Calculated properties

AlZr2 in I4/mcm, (101) surface plane, film thickness 12.7 Å by DFT (r2SCAN) -> electron work function 3.62 eV